Compound; System; Functional; Remark; Core-level Ir 4f7/2 binding energy (from the Fermi level, calibrated to one measured line) [eV]; Core-level Ir 4f7/2 binding-energy shift (relative to the substrate's own line) [eV]
Ir(111) with a quarter monolayer of O adsorbed at fcc hollows in a (2×2) pattern; "surface Ir atom (bonded to 9 Ir, and to F of the adsorbate; 1.2 Å below the adsorbate-free surface's top heavy atom) beside reacted CF2 (split into CF (on Ir and O) and F (on Ir)), coverage 0.98 × 10¹⁴ cm⁻²"; RPBE ΔSCF on r2SCAN+rVV10 geometries; "its lab check passed, but had no case like this; other products may be lower"; 60.80; -0.01